Calculations on Mg_i in amorphous ZrB2 (starting positions at the largest voids, after relaxation, mean over sites) with PBEsol on r2SCAN geometries (remark: the same calculation in r2SCAN missed its lab check; a learned potential made the glass; single hops understate the barrier to diffusion) yield a minimum single-hop barrier of 2.72 eV and a solution energy at the saddle point of the lowest-barrier hop, relative to bulk Mg of 3.79 eV.
Calculations on an extra Na atom in amorphous ZrB2 (relaxed from the largest voids, mean over sites) with RPBE on r2SCAN geometries (remark: the same calculation in r2SCAN missed its lab check; a learned potential made the glass; single hops understate the barrier to diffusion) yield a minimum single-hop barrier of 2.62 eV and a solution energy at the saddle point of the lowest-barrier hop, relative to bulk Na of 4.89 eV.
Calculations on Bi_i in amorphous Zr41Si11N48 (starting positions at the largest voids, after relaxation, mean over sites) with r2SCAN (remark: this method missed its lab check; a learned potential made the glass; single hops understate the barrier to diffusion) yield a minimum single-hop barrier of 1.34 eV and a solution energy at the saddle point of the lowest-barrier hop, relative to bulk Bi of 2.87 eV.
With PBEsol on r2SCAN geometries, we obtain for an extra Ge atom in amorphous Ta50N32O18 (relaxed from the largest voids, mean over sites) (remark: the same calculation in r2SCAN missed its lab check; a learned potential made the glass; single hops understate the barrier to diffusion) a minimum single-hop barrier of 1.87 eV and a solution energy at the saddle point of the lowest-barrier hop, relative to bulk Ge of 2.44 eV.
With r2SCAN, we obtain for an extra Pd atom in amorphous Ni50Zr50 (relaxed from the largest voids, mean over sites) (remark: this method missed its lab check; a learned potential made the glass; single hops understate the barrier to diffusion) a minimum single-hop barrier of 1.00 eV.
With r2SCAN, we obtain for an extra Pd atom in amorphous Ti42Si8N50 (relaxed from the largest voids, mean over sites) (remark: this method missed its lab check; a learned potential made the glass; the glass settled further at some sites; single hops understate the barrier to diffusion) a minimum single-hop barrier of 1.59 eV.
Calculations on Y_i in amorphous Ti38B25N37 (starting positions at the largest voids, after relaxation, mean over sites) with RPBE on r2SCAN geometries (remark: the same calculation in r2SCAN missed its lab check; a learned potential made the glass; other atoms move most in some hops; single hops understate the barrier to diffusion) yield a minimum single-hop barrier of 2.71 eV and a solution energy at the saddle point of the lowest-barrier hop, relative to bulk Y of 1.80 eV.
Calculations on P_i in amorphous Ru50Ta50 (starting positions at the largest voids, after relaxation, mean over sites) with PBEsol on r2SCAN geometries (remark: the same calculation in r2SCAN missed its lab check; a learned potential made the glass; single hops understate the barrier to diffusion) yield a minimum single-hop barrier of 1.12 eV.
Calculations on an extra Pd atom in amorphous W64B20N16 (relaxed from the largest voids, mean over sites) with r2SCAN (remark: this method missed its lab check; a learned potential made the glass; other atoms move most in some hops; single hops understate the barrier to diffusion) yield a minimum single-hop barrier of 1.65 eV and a solution energy at the saddle point of the lowest-barrier hop, relative to bulk Pd of 2.43 eV.
With PBEsol on r2SCAN geometries, we obtain for Zr_i in amorphous Ti42Si8N50 (starting positions at the largest voids, after relaxation, mean over sites) (remark: the same calculation in r2SCAN missed its lab check; a learned potential made the glass; other atoms move most in some hops; single hops understate the barrier to diffusion) a minimum single-hop barrier of 1.69 eV and a solution energy at the saddle point of the lowest-barrier hop, relative to bulk Zr of -0.38 eV.
Calculations on Zn_i in amorphous Ta50N32O18 (starting positions at the largest voids, after relaxation, mean over sites) with r2SCAN (remark: this method missed its lab check; a learned potential made the glass; the glass settled further at some sites; single hops understate the barrier to diffusion) yield a minimum single-hop barrier of 1.04 eV and a solution energy at the saddle point of the lowest-barrier hop, relative to bulk Zn of 1.90 eV.
With r2SCAN, we obtain for an extra Ta atom in amorphous Ru70Ta30 (relaxed from the largest voids, mean over sites) (remark: this method missed its lab check; a learned potential made the glass; other atoms move most in some hops; single hops understate the barrier to diffusion) a minimum single-hop barrier of 1.89 eV.
With r2SCAN, we obtain for Be_i in amorphous Ti38B25N37 (starting positions at the largest voids, after relaxation, mean over sites) (remark: this method missed its lab check; a learned potential made the glass; some hops end in hardly any well; single hops understate the barrier to diffusion) a minimum single-hop barrier of 1.17 eV and a solution energy at the saddle point of the lowest-barrier hop, relative to bulk Be of 0.90 eV.
With RPBE on r2SCAN geometries, we obtain for B_i in amorphous Ti35Al15N50 (starting positions at the largest voids, after relaxation, mean over sites) (remark: the same calculation in r2SCAN missed its lab check; a learned potential made the glass; the glass settled further at some sites; single hops understate the barrier to diffusion) a minimum single-hop barrier of 1.03 eV and a solution energy at the saddle point of the lowest-barrier hop, relative to bulk B of 1.66 eV.
Calculations on Ti_i in amorphous Ru72B28 (starting positions at the largest voids, after relaxation, mean over sites) with r2SCAN (remark: this method missed its lab check; a learned potential made the glass; other atoms move most in some hops; single hops understate the barrier to diffusion) yield a minimum single-hop barrier of 1.73 eV.
With PBEsol on r2SCAN geometries, we obtain for an extra Y atom in amorphous TiB2 (relaxed from the largest voids, mean over sites) (remark: the same calculation in r2SCAN missed its lab check; a learned potential made the glass; the glass settled further at some sites; single hops understate the barrier to diffusion) a minimum single-hop barrier of 4.28 eV and a solution energy at the saddle point of the lowest-barrier hop, relative to bulk Y of 2.55 eV.
Calculations on B_i in amorphous Ru72B28 (starting positions at the largest voids, after relaxation, mean over sites) with RPBE on r2SCAN geometries (remark: the same calculation in r2SCAN missed its lab check; a learned potential made the glass; single hops understate the barrier to diffusion) yield a minimum single-hop barrier of 0.98 eV.
With PBEsol on r2SCAN geometries, we obtain for Na_i in amorphous Ni60Nb40 (starting positions at the largest voids, after relaxation, mean over sites) (remark: the same calculation in r2SCAN missed its lab check; a learned potential made the glass; single hops understate the barrier to diffusion) a minimum single-hop barrier of 2.12 eV.
With r2SCAN, we obtain for Re_i in amorphous Ta40W35Si25 (starting positions at the largest voids, after relaxation, mean over sites) (remark: this method missed its lab check; a learned potential made the glass; some hops end in hardly any well; other atoms move most in some hops; the glass settled further at some sites; single hops understate the barrier to diffusion) a minimum single-hop barrier of 1.30 eV and a solution energy at the saddle point of the lowest-barrier hop, relative to bulk Re of 2.06 eV.
Calculations on Zr_i in amorphous TiB2 (starting positions at the largest voids, after relaxation, mean over sites) with RPBE on r2SCAN geometries (remark: the same calculation in r2SCAN missed its lab check; a learned potential made the glass; single hops understate the barrier to diffusion) yield a minimum single-hop barrier of 3.12 eV.
Calculations on an extra Pt atom in amorphous Zr41Si11N48 (relaxed from the largest voids, mean over sites) with RPBE on r2SCAN geometries (remark: the same calculation in r2SCAN missed its lab check; a learned potential made the glass; single hops understate the barrier to diffusion) yield a minimum single-hop barrier of 0.95 eV and a solution energy at the saddle point of the lowest-barrier hop, relative to bulk Pt of 0.50 eV.
With PBEsol on r2SCAN geometries, we obtain for an extra Zr atom in amorphous W64B20N16 (relaxed from the largest voids, mean over sites) (remark: the same calculation in r2SCAN missed its lab check; a learned potential made the glass; other atoms move most in some hops; single hops understate the barrier to diffusion) a minimum single-hop barrier of 2.82 eV and a solution energy at the saddle point of the lowest-barrier hop, relative to bulk Zr of 2.43 eV.
Calculations on Au_i in amorphous Ta4N (starting positions at the largest voids, after relaxation, mean over sites) with PBEsol on r2SCAN geometries (remark: the same calculation in r2SCAN missed its lab check; a learned potential made the glass; other atoms move most in some hops; some hops don't start from their lowest state; single hops understate the barrier to diffusion) yield a minimum single-hop barrier of 2.25 eV and a solution energy at the saddle point of the lowest-barrier hop, relative to bulk Au of 1.73 eV.
Calculations on an extra Y atom in amorphous W2C (relaxed from the largest voids, mean over sites) with RPBE on r2SCAN geometries (remark: the same calculation in r2SCAN missed its lab check; a learned potential made the glass; other atoms move most in some hops; single hops understate the barrier to diffusion) yield a minimum single-hop barrier of 3.02 eV and a solution energy at the saddle point of the lowest-barrier hop, relative to bulk Y of 3.40 eV.